Calculated properties

## hexagonal V2SiO7 (P6_3/m)
r2SCAN meta-GGA results
mean Bader charge (V): 2.33 e
mean Bader charge (Si): 3.36 e
mean Bader charge (O): -1.15 e

## monoclinic NpRhKSe3 (P2_1/m)
r2SCAN+rVV10 results
mean Bader charge (K): 0.81 e
mean Bader charge (Rh): 0.04 e
mean Bader charge (Np): 1.79 e
mean Bader charge (Se): -0.88 e

## hexagonal Au6SrBa2 (P6/mmm)
r2SCAN meta-GGA results
mean Bader charge (Ba): 1.37 e
mean Bader charge (Sr): 1.49 e
mean Bader charge (Au): -0.71 e

## rhombohedral In2Cd3Se6 (R3)
r2SCAN+rVV10 results
mean Bader charge (Cd): 0.78 e
mean Bader charge (In): 1.15 e
mean Bader charge (Se): -0.77 e

## tetragonal SnInPd2Sr (P4/nmm)
r2SCAN meta-GGA results
mean Bader charge (Sr): 1.43 e
mean Bader charge (Pd): -0.91 e
mean Bader charge (In): 0.22 e
mean Bader charge (Sn): 0.17 e

## tetragonal BeCa2N2 (I4/mmm)
r2SCAN meta-GGA results
mean Bader charge (Ca): 1.47 e
mean Bader charge (Be): 1.62 e
mean Bader charge (N): -2.27 e

## tetragonal In4Pd5Mn (P4/mmm)
r2SCAN meta-GGA results
mean Bader charge (Mn): 0.86 e
mean Bader charge (Pd): -0.66 e
mean Bader charge (In): 0.61 e

## orthorhombic Hg2RbSe2I (Cmcm)
r2SCAN+rVV10 results
mean Bader charge (Rb): 0.81 e
mean Bader charge (Hg): 0.41 e
mean Bader charge (Se): -0.44 e
mean Bader charge (I): -0.75 e

## monoclinic CrWY2Si2C (Cm)
r2SCAN meta-GGA results
mean Bader charge (Y): 1.70 e
mean Bader charge (W): 0.15 e
mean Bader charge (Cr): 0.54 e
mean Bader charge (Si): -1.15 e
mean Bader charge (C): -1.80 e

## monoclinic La4Sb2PTe (P2/m)
r2SCAN+rVV10 results
mean Bader charge (La): 1.60 e
mean Bader charge (Sb): -1.63 e
mean Bader charge (P): -1.81 e
mean Bader charge (Te): -1.35 e

## tetragonal Bi2NiNb4 (I4/mcm)
r2SCAN meta-GGA results
mean Bader charge (Nb): 0.66 e
mean Bader charge (Ni): -1.00 e
mean Bader charge (Bi): -0.83 e

## YTa7O19 (P-6c2)
r2SCAN meta-GGA results
mean Bader charge (Y): 2.34 e
mean Bader charge (Ta): 3.08 e
mean Bader charge (O): -1.26 e

## triclinic C10H11NO4 (P-1)
r2SCAN+rVV10 results
mean Bader charge (C): 0.23 e
mean Bader charge (H): 0.07 e
mean Bader charge (O): -0.84 e
mean Bader charge (N): 0.37 e

## orthorhombic HfC2N4 (Pbcn)
r2SCAN meta-GGA results
mean Bader charge (Hf): 2.66 e
mean Bader charge (C): 1.88 e
mean Bader charge (N): -1.60 e

## tetragonal InCu2Zr2 (P4/mbm)
r2SCAN meta-GGA results
mean Bader charge (Zr): 1.46 e
mean Bader charge (Cu): -1.19 e
mean Bader charge (In): -0.53 e

## triclinic RuKBr5 (P-1)
r2SCAN+rVV10 results
mean Bader charge (K): 0.86 e
mean Bader charge (Ru): 1.07 e
mean Bader charge (Br): -0.39 e

## Nb2Ni3Ir3 (Pmmm)
r2SCAN meta-GGA results
mean Bader charge (Nb): 1.51 e
mean Bader charge (Ni): -0.13 e
mean Bader charge (Ir): -0.88 e

## monoclinic CrGaBiO5 (C2/c)
r2SCAN+U results
mean Bader charge (Bi): 2.05 e
mean Bader charge (Ga): 1.92 e
mean Bader charge (Cr): 2.06 e
mean Bader charge (O): -1.21 e

## tetragonal KCsGeBr4 (I4mm)
r2SCAN+rVV10 results
mean Bader charge (Cs): 0.85 e
mean Bader charge (K): 0.88 e
mean Bader charge (Ge): 0.99 e
mean Bader charge (Br): -0.68 e

## monoclinic Rh2Y6C (P2_1/c)
r2SCAN meta-GGA results
mean Bader charge (Y): 1.33 e
mean Bader charge (Rh): -2.83 e
mean Bader charge (C): -2.33 e

## RhSbTe (Pca21)
r2SCAN meta-GGA results
mean Bader charge (Rh): -0.38 e
mean Bader charge (Sb): 0.44 e
mean Bader charge (Te): -0.07 e

## monoclinic PtPd8Mn2 (C2/m)
r2SCAN meta-GGA results
mean Bader charge (Mn): 0.91 e
mean Bader charge (Pd): -0.20 e
mean Bader charge (Pt): -0.25 e

## orthorhombic ZnNiCoY2 (Imm2)
r2SCAN meta-GGA results
mean Bader charge (Y): 1.49 e
mean Bader charge (Co): -1.13 e
mean Bader charge (Ni): -1.20 e
mean Bader charge (Zn): -0.64 e

## rhombohedral AgCu3 (R-3m)
r2SCAN meta-GGA results
mean Bader charge (Cu): 0.02 e
mean Bader charge (Ag): -0.07 e

## monoclinic Ti4MnS8 (C2/m)
r2SCAN meta-GGA results
mean Bader charge (Mn): 1.27 e
mean Bader charge (Ti): 1.79 e
mean Bader charge (S): -1.05 e

## monoclinic ordered Rb1.5K0.5AgAs (Pm)
r2SCAN+rVV10 results
mean Bader charge (Rb): 0.72 e
mean Bader charge (K): 0.75 e
mean Bader charge (Ag): -0.25 e
mean Bader charge (As): -1.21 e

## monoclinic MgCeK2Te4 (P2/m)
r2SCAN+rVV10 results
mean Bader charge (K): 0.79 e
mean Bader charge (Ce): 1.72 e
mean Bader charge (Mg): 1.64 e
mean Bader charge (Te): -1.23 e

## MgSc2NbN4 (P2/m)
r2SCAN meta-GGA results
mean Bader charge (Mg): 1.72 e
mean Bader charge (Sc): 1.84 e
mean Bader charge (Nb): 2.21 e
mean Bader charge (N): -1.90 e

## NaBaAlS3 (Pnma)
r2SCAN meta-GGA results
mean Bader charge (Na): 0.87 e
mean Bader charge (Ba): 1.50 e
mean Bader charge (Al): 2.34 e
mean Bader charge (S): -1.57 e

## ZrAu2 (P6/mmm)
r2SCAN meta-GGA results
mean Bader charge (Zr): 1.53 e
mean Bader charge (Au): -0.76 e

## BaMgCu2 (R-3m)
r2SCAN meta-GGA results
mean Bader charge (Ba): 1.11 e
mean Bader charge (Mg): 1.34 e
mean Bader charge (Cu): -1.23 e

## monoclinic ScAgCaSe3 (P2_1/m)
r2SCAN meta-GGA results
mean Bader charge (Ag): 0.11 e
mean Bader charge (Ca): 1.53 e
mean Bader charge (Sc): 1.80 e
mean Bader charge (Se): -1.15 e